## ilmenite-type zinc metasilicate, neutral Si on the Zn site (SiZn), 40 atoms/cell
hybrid DFT (HSE06) results
computed width of the largest electronic gap close to EF: 3.353 eV
computed gap between the highest occupied and lowest unoccupied levels: 2.362 eV

## Sn2SiGeO8 [Immm, No. 71]
DFT-PBEsol results
remark: doubtful: it includes the strain energy of another functional's geometry
alloy formation enthalpy from the Cmmm parent compounds SnGeO4 and SnSiO4: 2.839 meV per atom

## MnCoGe2 [P6/mmm, No. 191]
MACE-MPA-0 (machine-learned potential) results
polycrystalline shear modulus in the Voigt-Reuss-Hill approximation: 77.32 GPa
polycrystalline Young's modulus (Hill): 194.3 GPa
second-order elastic constant C11: 239.7 GPa
second-order elastic constant C12: 101.1 GPa
second-order elastic constant C13: 58.55 GPa
second-order elastic constant C33: 279.3 GPa

## ZrTiGe2Si2 [F222, No. 22], (110) facet, film thickness 4.4 Å
DFT-PBEsol results
remark: doubtful: it includes the strain energy of another functional's geometry
surface energy: 1.8 J/m^2